## C<sub>3</sub>In<sub>2</sub>N<sub>6</sub> in R-3c, No. 167, nitrogen self-interstitial
r²SCAN with HSE06 band edges results
remark: further charges may be stable
(-1/0) acceptor level above the valence band: 2.11 eV
(-1/0) acceptor level below the conduction band: 1.26 eV
(-3/-1) transition level above the valence band: 3.12 eV
(-3/-1) transition level below the conduction band: 0.25 eV

## Mg3MoN4 in Pmn21, interstitial N
DD-RSH-CAM results
remark: further charges may be stable
(+2/+3) triple donor level above the valence band: 0.43 eV
(+2/+3) triple donor level below the conduction band: 4.68 eV
(+1/+2) double donor level above the valence band: 1.02 eV
(+1/+2) double donor level below the conduction band: 4.09 eV
(0/+1) donor level above the valence band: 1.92 eV
(0/+1) donor level below the conduction band: 3.19 eV

## K<sub>3</sub>Na<sub>2</sub>P<sub>3</sub>Sn in Cmce, No. 64, sodium vacancy, 8d site (0.08, 0, 0)
r²SCAN+rVV10 with HSE06 band edges results
remark: further charges may be stable
(-1/0) acceptor level above the valence band: 0.60 eV
(-1/0) acceptor level below the conduction band: 1.23 eV

## 1T-ZrS2 in P-3m1, Sc on Zr's site
HSE06 hybrid DFT results
(-1/0) acceptor level above the valence band: 0.02 eV
(-1/0) acceptor level below the conduction band: 1.65 eV